Simulation summary

Calculations on CH3NH2* → CH3NH* + H* on the Si-terminated NiSi2(111) surface with harmonic transition-state theory on r²SCAN+rVV10//rev-vdW-DF2 (remark: the same calculation in rev-vdW-DF2 missed its lab check on barriers) yield a log10 of the forward rate constant in s⁻¹ (200 °C) of 3.4, a log10 of the forward rate constant in s⁻¹ (300 °C) of 5.0, a log10 of the forward rate constant in s⁻¹ (400 °C) of 6.1, a log10 of the backward rate constant in s⁻¹ (300 °C, per site at unit coverages) of 1.1 and a log10 of the reaction probability per collision from the gas (300 °C) of -1.2.

Calculations on CH3C(CH3)CH3* dissociation to CH3C(CH2)CH3* + H* at the (0001) surface of ruthenium with harmonic transition-state theory on r²SCAN+rVV10//rev-vdW-DF2 (remark: the same calculation in rev-vdW-DF2 missed its lab check on barriers; the saddle is mainly another motion than the bond's breaking) yield a log10 of the forward rate constant in s⁻¹ (200 °C) of 9.2, a log10 of the forward rate constant in s⁻¹ (300 °C) of 9.9, a log10 of the forward rate constant in s⁻¹ (400 °C) of 10.3 and a log10 of the backward rate constant in s⁻¹ (300 °C, per site at unit coverages) of 1.5.

Calculations on CH3C* + O* -> CH2C* + OH* on W (110) with harmonic transition-state theory on RPBE//rev-vdW-DF2 yield a log10 of the forward rate constant in s⁻¹ (200 °C, per site at unit coverages) of -6.0, a log10 of the forward rate constant in s⁻¹ (300 °C, per site at unit coverages) of -2.8, a log10 of the forward rate constant in s⁻¹ (400 °C, per site at unit coverages) of -0.6 and a log10 of the backward rate constant in s⁻¹ (300 °C, per site at unit coverages) of 10.3.

With harmonic transition-state theory on RPBE//rev-vdW-DF2, we obtain for CH3CH2C(O)CHCHCCHCH* + O* -> CH3CH2C(O)CCHCCHCH* + OH* on Mo (110) a log10 of the forward rate constant in s⁻¹ (200 °C, per site at unit coverages) of -1.3, a log10 of the forward rate constant in s⁻¹ (300 °C, per site at unit coverages) of 1.3, a log10 of the forward rate constant in s⁻¹ (400 °C, per site at unit coverages) of 3.1 and a log10 of the backward rate constant in s⁻¹ (300 °C, per site at unit coverages) of 5.9.

With harmonic transition-state theory on optB88-vdW//rev-vdW-DF2, we obtain for the reaction CH3NCHC(CH2)OH* → CH3NCHC(CH2)O* + H* on Ni-terminated δ-Ni2Si(100) (axes b < a < c) (remark: the same calculation in rev-vdW-DF2 missed its lab check on barriers) a log10 of the forward rate constant in s⁻¹ (200 °C) of 5.2, a log10 of the forward rate constant in s⁻¹ (300 °C) of 6.5, a log10 of the forward rate constant in s⁻¹ (400 °C) of 7.4, a log10 of the backward rate constant in s⁻¹ (300 °C, per site at unit coverages) of 3.9 and a log10 of the reaction probability per collision from the gas (300 °C) of 0.0.

Calculations on the dissociation step HCp(ad) → Cp(ad) + H(ad) on the Al/Ir termination of IrAl(110) with harmonic transition-state theory on optB88-vdW//rev-vdW-DF2 (remark: the same calculation in rev-vdW-DF2 missed its lab check on barriers) yield a log10 of the forward rate constant in s⁻¹ (200 °C) of 3.2, a log10 of the forward rate constant in s⁻¹ (300 °C) of 5.0, a log10 of the forward rate constant in s⁻¹ (400 °C) of 6.2, a log10 of the backward rate constant in s⁻¹ (300 °C, per site at unit coverages) of 3.8 and a log10 of the reaction probability per collision from the gas (300 °C) of 0.0.

Calculations on the formation of Mo(NH2)I* and H* from Mo(NH3)I* on the Mo/N-terminated β-Mo2N(001) slab with harmonic transition-state theory on RPBE//rev-vdW-DF2 yield a log10 of the forward rate constant in s⁻¹ (200 °C) of 3.2, a log10 of the forward rate constant in s⁻¹ (300 °C) of 4.6 and a log10 of the forward rate constant in s⁻¹ (400 °C) of 5.7.

Calculations on the reaction AlCpCl* → Al(Cp)* + Cl* on Al-terminated RuAl(100) with harmonic transition-state theory on rev-vdW-DF2 (remark: this method missed its lab check on barriers) yield a log10 of the forward rate constant in s⁻¹ (200 °C) of 9.4, a log10 of the forward rate constant in s⁻¹ (300 °C) of 10.0 and a log10 of the forward rate constant in s⁻¹ (400 °C) of 10.4.

Calculations on the elementary step Ti(CH3)Cl2* + * → TiCl2* + CH3* on Al-terminated Al3Ti(110) with harmonic transition-state theory on rev-vdW-DF2 (remark: this method missed its lab check on barriers) yield a log10 of the forward rate constant in s⁻¹ (200 °C) of 8.1, a log10 of the forward rate constant in s⁻¹ (300 °C) of 9.1, a log10 of the forward rate constant in s⁻¹ (400 °C) of 9.8 and a log10 of the backward rate constant in s⁻¹ (300 °C, per site at unit coverages) of 9.8.

With harmonic transition-state theory on r²SCAN+rVV10//rev-vdW-DF2, we obtain for *SiI3N(CH3)2 decomposition to *N(CH3)2 + *SiI3 over the Si-terminated (021) facet of ZrSi2 (lattice constants c < a < b) (remark: the same calculation in rev-vdW-DF2 missed its lab check on barriers; the path may rise further; only an estimate, as no saddle converged) a log10 of the forward rate constant in s⁻¹ (200 °C) of 11.2, a log10 of the forward rate constant in s⁻¹ (300 °C) of 11.3, a log10 of the forward rate constant in s⁻¹ (400 °C) of 11.4, a log10 of the backward rate constant in s⁻¹ (300 °C, per site at unit coverages) of -1.2 and a log10 of the reaction probability per collision from the gas (300 °C) of 0.0.

With harmonic transition-state theory on rev-vdW-DF2, we obtain for the surface reaction SiHCl2(a) → SiHCl(a) + Cl(a) on the Si termination of TiSi(210) (unit cell axes b < c < a) (remark: this method missed its lab check on barriers) a log10 of the forward rate constant in s⁻¹ (200 °C) of 11.4, a log10 of the forward rate constant in s⁻¹ (300 °C) of 11.7, a log10 of the forward rate constant in s⁻¹ (400 °C) of 11.9 and a log10 of the backward rate constant in s⁻¹ (300 °C, per site at unit coverages) of 10.8.

Calculations on the reaction Al(C2H5)2Cl* → Al(C2H5)Cl* + C2H5* on Al/Rh-terminated RhAl(110) with harmonic transition-state theory on RPBE//rev-vdW-DF2 yield a log10 of the forward rate constant in s⁻¹ (200 °C) of 9.6, a log10 of the forward rate constant in s⁻¹ (300 °C) of 10.2, a log10 of the forward rate constant in s⁻¹ (400 °C) of 10.6, a log10 of the backward rate constant in s⁻¹ (300 °C, per site at unit coverages) of 6.4 and a log10 of the reaction probability per collision from the gas (300 °C) of -5.1.

With harmonic transition-state theory on RPBE//rev-vdW-DF2, we obtain for the decomposition step of surface-bound cyclic C(CH2CH3)CH2CH2CH2CH2 to cyclic C(CH2CH3)CH2CH2CH2CH plus adsorbed H on Ir(211) a log10 of the forward rate constant in s⁻¹ (200 °C) of 13.0, a log10 of the forward rate constant in s⁻¹ (300 °C) of 13.1, a log10 of the forward rate constant in s⁻¹ (400 °C) of 13.1 and a log10 of the backward rate constant in s⁻¹ (300 °C, per site at unit coverages) of 3.8.

With harmonic transition-state theory on RPBE//rev-vdW-DF2, we obtain for the reaction HCO* → CH* + O* on Al-terminated θ-CuAl2(001) a log10 of the forward rate constant in s⁻¹ (200 °C) of 6.3, a log10 of the forward rate constant in s⁻¹ (300 °C) of 7.5, a log10 of the forward rate constant in s⁻¹ (400 °C) of 8.4 and a log10 of the backward rate constant in s⁻¹ (300 °C, per site at unit coverages) of -9.2.

Calculations on the reaction Ti(N(CH3)2)2* → Ti(N(CH3)2)* + N(CH3)2* on Al-terminated γ-TiAl(110) with harmonic transition-state theory on optB88-vdW//rev-vdW-DF2 (remark: the same calculation in rev-vdW-DF2 missed its lab check on barriers) yield a log10 of the forward rate constant in s⁻¹ (200 °C) of 0.4, a log10 of the forward rate constant in s⁻¹ (300 °C) of 2.5, a log10 of the forward rate constant in s⁻¹ (400 °C) of 4.0 and a log10 of the backward rate constant in s⁻¹ (300 °C, per site at unit coverages) of 9.4.

Calculations on SiH4* dissociation to SiH3* + H* over Si-precovered, Si-terminated CoSi2(111) (16.1 adatoms/nm²) (supercell area of 1.12 nm²) with harmonic transition-state theory on RPBE//rev-vdW-DF2 (remark: the reactant is unbound in this method, so this means little) yield a log10 of the forward rate constant in s⁻¹ (200 °C) of 4.1, a log10 of the forward rate constant in s⁻¹ (300 °C) of 5.4 and a log10 of the forward rate constant in s⁻¹ (400 °C) of 6.2.